{"compound": "Sc₂SiTe", "space_group": "P6₃/mmc, No. 194", "method": "r2SCAN", "formation energy from the elements [eV/atom]": -1.09}
{"compound": "Sc3IrB7", "space_group": "Cmcm", "method": "r2SCAN", "net magnetization [Bohr magnetons per atom]": 0.00}
{"compound": "V₂Ni₂SrO₈", "space_group": "I4₁cd, No. 110", "method": "derived from displacements and Berry phases for the dielectric response (r²SCAN+U)", "average frequency of the IR-active modes [cm⁻¹]": 91}
{"compound": "ScBi₃S₆", "space_group": "R3̄, No. 148", "method": "r²SCAN+rVV10", "volume [Å3/atom]": 26.1}
{"compound": "Mo₇Zr", "space_group": "P4/mmm, No. 123", "system": "(312) surface plane", "method": "r2SCAN", "specific surface energy [J m⁻²]": 2.90}
{"compound": "NbSiO4", "space_group": "I41/amd", "method": "Boltzmann equation in r²SCAN", "r2SCAN BTE coherent share of κ_lat at room temperature [%]": 2.05, "mean phonon Γ/ω (r2SCAN, 300 K) [%]": 1.1}
{"compound": "K2PtC2", "space_group": "P-3m1", "method": "HSE06", "formation energy from the elements [eV/atom]": -0.12}
{"compound": "Cu2InAlTe4", "space_group": "I-4", "method": "r²SCAN+rVV10", "calculated E_g (direct) [eV]": 0.97}
{"compound": "Co₂Ge", "space_group": "Pnma, No. 62", "system": "(100) surface plane", "method": "r2SCAN", "work function [eV]": 4.55}
{"compound": "RuMo₂Nb₃", "space_group": "P3̄m1, No. 164", "method": "r2SCAN", "formation energy from the elements [eV/atom]": -0.24}
{"compound": "tolovkite (IrSbS)", "space_group": "P213", "method": "r2SCAN", "formation energy from the elements [eV/atom]": -0.59}
{"compound": "Cd₂TeS", "space_group": "P3m1, No. 156", "method": "HSE06+D3", "volume [Å3/atom]": 28.8}